Simulation summary

Task: estimate the r²SCAN+rVV10 result for Cs2MgTe2 (Ibam).
Answer: hole effective mass along c 1.1 m0, hole mass along the b-axis 1.3 m0 and a-axis hole effective mass 2.9 m0

Task: estimate the r²SCAN+rVV10 result for C3H6AuIN2S (P21/c).
Answer: valence-band hole effective mass at an angle of 4° to a 0.28 m0, hole mass along the b-axis 2.0 m0 and m_h at 4° to the (001) plane normal 8.3 m0

Task: estimate the DFT (r2SCAN) result for Bi4Ti3O12 (I4/mmm).
Answer: basal-plane hole effective mass 1.0 m0

Task: estimate the r²SCAN+rVV10 result for monoclinic Rb3AlCl6 (No. 14).
Answer: hole mass along the b-axis 12 m0, valence-band hole effective mass at an angle of 3° to a 21 m0 and m_h at 3° to the (001) plane normal 37 m0

Q: What does r²SCAN+rVV10 give for La2SiO4I2 (P-1)?
A: The a-axis hole effective mass is 0.87 m0 and the hole mass along the b-axis is 3.1 m0.

Task: estimate the DFT (r2SCAN) result for monoclinic Tl2MoO4 (No. 5).
Answer: hole eff. mass (3° from bc-plane normal) 1.1 m0, hole effective mass at 3° from the c axis 1.5 m0 and hole mass along the b-axis 2.0 m0

Task: estimate the r²SCAN+U+rVV10 result for orthorhombic Fe3Sb2O4Br4 (No. 64).
Answer: a-axis hole effective mass 24 m0

Task: estimate the r²SCAN+rVV10 result for orthorhombic C7NClF4 (No. 29).
Answer: hole mass along the b-axis 5.7 m0

Task: estimate the r²SCAN+rVV10 result for tetragonal AgAlGeTe4 (No. 82).
Answer: basal-plane hole effective mass 0.46 m0 and hole effective mass along c 0.55 m0

Task: estimate the DFT (r2SCAN) result for rhombohedral NaMg4P3 (No. 166).
Answer: basal-plane hole effective mass 0.92 m0 and hole effective mass along c 4.9 m0

Q: What does r²SCAN+rVV10 give for tetragonal Hg2BrCl (No. 107)?
A: The basal-plane hole effective mass is 0.72 m0 and the hole effective mass along c is 11 m0.

Q: What does r²SCAN+rVV10 give for monoclinic K2NaUSe4 (No. 10)?
A: The effective mass of holes along c* is 2.2 m0, the hole mass along the b-axis is 2.2 m0 and the a-axis hole effective mass is 5.3 m0.

Task: estimate the DFT (r2SCAN) result for triclinic Sb4O7 (No. 2).
Answer: hole effective mass m_h* at 11° to the [1−11] axis 1.9 m0, hole effective mass m_h* at 13° to the [11−1] axis 2.7 m0 and hole effective mass m_h* at 9° to the [011] axis 3.9 m0

Task: estimate the DFT (r2SCAN) result for monoclinic K2B2S7 (No. 15).
Answer: hole effective mass at 11° from the c axis 2.1 m0, hole mass along the b-axis 2.7 m0 and hole eff. mass (11° from bc-plane normal) 5.7 m0

Task: estimate the r²SCAN+U+rVV10 result for monoclinic (O2)Mn2F9 (No. 15).
Answer: hole effective mass along c 41 m0 and hole mass along the b-axis 50 m0

Q: What does r²SCAN+U give for triclinic Mn2FeAlO6 (No. 1)?
A: The hole effective mass m_h* at 25° to the [01−1] axis is 0.93 m0, the hole effective mass m_h* at 2° to the [011] axis is 4.5 m0 and the hole effective mass m_h* at 23° to the [10−1] axis is 6.0 m0.

Q: What does r²SCAN+rVV10 give for C8H8ClN3O5Ru (P-1)?
A: The valence-band hole effective mass at an angle of 2° to a is 6.7 m0 and the hole effective mass at 2° from the c axis is 18 m0.

Task: estimate the r²SCAN+rVV10 result for orthorhombic Cs3PtO2 (No. 58).
Answer: a-axis hole effective mass 4.7 m0, hole effective mass along c 5.9 m0 and hole mass along the b-axis 13 m0

Task: estimate the r²SCAN+rVV10 result for triclinic SbI3Br2Cl6 (No. 2).
Answer: hole effective mass m_h* at 4° to the [110] axis 1.3 m0, hole effective mass m_h* at 14° to the [1−10] axis 5.9 m0 and m_h at 14° to the (001) plane normal 12 m0

Q: What does r²SCAN+rVV10 give for triclinic C18H9BBrF2N3 (No. 2)?
A: The hole effective mass m_h* at 15° to the [011] axis is 1.3 m0, the hole effective mass m_h* at 15° to the [1−10] axis is 12 m0 and the hole effective mass m_h* at 2° to the [11−1] axis is 14 m0.

Q: What does DFT (r2SCAN) give for orthorhombic YVO4 (No. 63)?
A: The a-axis hole effective mass is 0.92 m0, the hole mass along the b-axis is 3.4 m0 and the hole effective mass along c is 17 m0.

Task: estimate the r²SCAN+U result for triclinic Li8CoO5F (No. 1).
Answer: valence-band hole effective mass at an angle of 3° to a 9.7 m0 and effective mass of holes at 3° to the ac-plane normal 15 m0

Q: What does DFT (r2SCAN) give for tetragonal Li4SrN2 (No. 141)?
A: The basal-plane hole effective mass is 3.1 m0.

Task: estimate the DFT (r2SCAN) result for tetragonal NaYTe4O10 (No. 133).
Answer: basal-plane hole effective mass 9.8 m0 and hole effective mass along c 6.8 m0

Q: What does r²SCAN+rVV10 give for rhombohedral LaPtCl (No. 166)?
A: The basal-plane hole effective mass is 2.0 m0 and the hole effective mass along c is 3.2 m0.

Task: estimate the r²SCAN+rVV10 result for La2Bi7O14 (P1).
Answer: valence-band hole effective mass at an angle of 3° to a 2.4 m0, effective mass of holes at 4° to the ac-plane normal 8.3 m0 and hole effective mass at 10° from the c axis 29 m0

Q: What does r²SCAN+rVV10 give for monoclinic C14H18I2N2P2 (No. 4)?
A: The hole mass along the b-axis is 1.4 m0 and the a-axis hole effective mass is 2.1 m0.

Q: What does DFT (r2SCAN) give for triclinic BaCu2P2S6 (No. 2)?
A: The hole effective mass m_h* at 4° to the [1−10] axis is 1.2 m0, the hole effective mass m_h* at 8° to the [110] axis is 3.2 m0 and the m_h at 8° to the (001) plane normal is 4.0 m0.

Task: estimate the r²SCAN+rVV10 result for MnS2 (P-3m1).
Answer: basal-plane hole effective mass 0.45 m0 and hole effective mass along c 2.2 m0

Q: What does r²SCAN+U give for orthorhombic MnFeF5·2H2O (No. 74)?
A: The a-axis hole effective mass is 5.9 m0, the hole mass along the b-axis is 8.7 m0 and the hole effective mass along c is 11 m0.

Q: What does DFT (r2SCAN) give for triclinic Na6PtF12 (No. 2)?
A: The hole effective mass m_h* at 5° to the [110] axis is 14 m0.

Q: What does r²SCAN+rVV10 give for trigonal MgScGaCl6 (No. 163)?
A: The basal-plane hole effective mass is 1.0 m0 and the hole effective mass along c is 0.68 m0.